## ordered Sr0.5Ca0.5MgAg2 (Pmm2)
r²SCAN results
remark: doubtful: the cell and its end members may not have kept one structure
energy of mixing from SrCaAg6 and SrCaMg6 in the Pmm2 structure: -92.43 meV/atom

## SrCaMg5Ag (Pm)
GGA-PBEsol results
remark: doubtful: the cell and its end members may not have kept one structure
energy of mixing from SrCaAg6 and SrCaMg6 in the Pmm2 structure: -26.85 meV/atom

## ordered Sr0.5Ca0.5Mg2Ag (Pmm2)
PET-OMat-S (machine-learned potential) results
remark: doubtful: the cell and its end members may not have kept one structure
energy of mixing from SrCaAg6 and SrCaMg6 in the Pmm2 structure: -89.13 meV/atom